Computed values

## a-InGaZnO (In:Ga:Zn = 2:3:1), O atom (bonded to 2 In, 1 Ga and 1 Zn; 3.42 Å from the defect) at an O vacancy (charge +2; the missing O was bonded to 1 In and 2 Ga; nearest metals Ga at 2.2 Å, In at 2.3 Å, Ga at 2.4 Å, Ga at 3.4 Å and Zn at 3.5 Å)
r2SCAN meta-GGA results
remark: such values missed their lab check; a learned potential made the glass
¹⁷O NMR quadrupolar coupling parameter C_Q: -2.98 MHz
ηQ: 0.43

## clean Ag(111) single-crystal surface, ordered monolayer of the thiol C12H26S (R-SH → RS* + ½ H2, R = dodecyl), 5.56 molecules per nm², 2 per cell
BEEF-vdW on rev-vdW-DF2 geometries results
remark: not checked against measurements
substrate workfunction (WF) before SAM deposition: 4.65 eV

## amorphous gallium-zinc oxide (2:1 Ga:Zn), Ga atom (neighbours O at 1.89, 1.89, 1.99, 2.04 and 2.06 Å; nearest metal Ga at 2.82 Å; 2.1 Å from the defect) at an O vacancy holding one H (charge 0; as H on metal; the missing O was bonded to 2 Ga and 2 Zn; nearest metals Ga at 1.9 Å, Zn at 2.1 Å, Ga at 2.1 Å, Zn at 3.2 Å and Ga at 3.2 Å)
HSE06 on r2SCAN geometries results
remark: a learned potential made the glass; this form is never the stable one in HSE06
local s spin magnetization inside the PAW sphere: 0.003 electrons
α minus β p-electron population in the atom's PAW sphere: 0.004 electrons
local d spin magnetization in the PAW sphere: 0.003 electrons

## gas-phase reaction H2O + cyclo[OSiH2OSiH2] → HOSiH2OSiH2OH, second reactant: a molecular model of a siloxane ring of two Si; surface modeled: silica
transition-state theory with Eckart tunneling on r2SCAN-D4//ωB97X-D3(BJ) results
remark: not checked against measurements
log₁₀[k∞(100 °C)/(cm³ molec⁻¹ s⁻¹)]: -18.2
log₁₀[k∞(200 °C)/(cm³ molec⁻¹ s⁻¹)]: -17.1
log₁₀[k∞(300 °C)/(cm³ molec⁻¹ s⁻¹)]: -16.3
log₁₀[k∞(400 °C)/(cm³ molec⁻¹ s⁻¹)]: -15.7

## sinoite (disilicon dinitride oxide), oxygen antisite on the nitrogen site, charge 0, spin 1/2, about C1 symmetry, nucleus: N with 3 Si at 1.73 to 1.74 Å, 2.67 Å from the atom with the most spin
r2SCAN on HSE06 geometries results
remark: this charge is never the stable one
¹⁴N nuclear quadrupole coupling constant: -1.90 MHz
∫(ρ↑ − ρ↓) dV over the atom's Voronoi cell: 0.057 electrons

## bare, unpassivated NiSi(010) (space group No. 62, Pnma setting, b shortest), Si atom (in Br3Si; bonded to 3 Br, and to Si of the surface) of reacted SiBr4 (split into Br3Si (on Ni and Si) and Br (on Si)), coverage 0.89 per nm²
RPBE ΔSCF on r2SCAN+rVV10 geometries results
remark: not checked against measurements; the thin slab distorts; the surface is metastable, as it has a lower form; other products may be lower
Si 2p3/2 binding energy shift relative to Si bonded to 4 Br in gas-phase SiBr4, with the work function of the adsorbate-free surface added: -3.18 eV

## Cu2O(100) with bridging OH at an areal density of 5.6/nm², standing in for copper's native oxide, reaction [C4H9O3P]H* + MoCl5 → [C4H9O3P]MoCl4* + HCl at a full inhibitor layer of butylphosphonic acid (bound by BuPO3H2 + OH* → PC4H10O3* + H2O; 5.6 per nm²), 1.43 nm² cell
HSE06-D3(BJ)//r2SCAN+rVV10 results
remark: not checked against measurements; from a constrained structure, not a true saddle; its electronic state is in doubt; the adsorbed precursor is ionized, so this holds only at about one per cell
reaction barrier from the adsorbed state: 4.94 eV

## ethylcyclopentadienyl adsorbates on molybdenum (110), 1.12 nm² cell
r2SCAN+rVV10//rev-vdW-DF2 results
remark: not checked against measurements
mean reaction energy per adsorbate for forming the adlayer from CH4(g) and H2(g), at 0.9 nm⁻²: 5.19 eV
mean reaction energy per adsorbate for forming the adlayer from CH4(g) and H2(g), at 1.8 nm⁻²: 5.26 eV
mean reaction energy per adsorbate for forming the adlayer from CH4(g) and H2(g), at 2.7 nm⁻²: 5.36 eV
mean reaction energy per adsorbate for forming the adlayer from CH4(g) and H2(g), at 3.6 nm⁻²: 5.69 eV

## OH(ads) → H(ads) + O(ads) on Ir(111) with 9.7 O atoms per nm² preadsorbed, 1.03 nm² cell
optB88-vdW//rev-vdW-DF2 results
remark: not checked against measurements; the layer rearranges into a higher form than its reference, and a lower one may exist; the search may have missed a lower arrangement of the layer
ΔE_rxn (species adsorbed separately): 0.93 eV

## I in place of one Si atom 4.5 Å below the Si-terminated CoSi2(111) surface
BEEF-vdW on rescaled rev-vdW-DF2 geometries results
remark: the same calculation in rev-vdW-DF2 missed its lab check on pure metals; the thin clean slab is slightly more stable with its upper planes slid
reaction energy for substituting I for Si, consuming HI(g) and yielding ½ H2(g) and Si(s): 3.61 eV
E_segr from a like site at 6.1 Å depth to this site (negative if exothermic): -0.01 eV

## diamond-cubic germanium in No. 227, interstitial germanium, in its lowest form at each charge
DD-r2SCAN results
principal value of the isotropic elastic dipole tensor, P, for q = +2 and EF = E_VBM (positive = expansive): 11.5 eV

## beta-silicon nitride, nitrogen–silicon divacancy, on the N site with 3 Si neighbours at a mean 1.73 Å, net spin 3 μB at charge +2 and 2 μB at charge +1
r2SCAN meta-GGA results
remark: the same atoms are lower as another defect; the spin is unsure; one charge would lose its carrier to a band
ΔQ (+2/+1): 1.14 amu^½ Å
largest atom displacement on changing charge state, +2/+1: 0.16 Å